{"compound": "marcasite iron disulphide", "space_group": "Pnnm", "system": "biaxially strained by +0.75% in the (001) plane", "method": "r2SCAN", "longest distance from S to its first shell of neighbours [Å]": 2.252, "strain normal to the (001) plane [%]": -0.336}
{"compound": "SiSSe", "space_group": "Ima2", "system": "at 2 gigapascals", "method": "HSE06+D3", "longest distance from S to its first shell of neighbours [Å]": 2.125, "change in volume [%]": -14.21}
{"compound": "Sc2S2Te", "space_group": "Immm", "method": "r2SCAN", "longest distance from S to its first shell of neighbours [Å]": 2.574}
{"compound": "ordered ZnS0.4Se0.6", "space_group": "Imm2", "method": "r2SCAN", "longest distance from S to its first shell of neighbours [Å]": 2.357}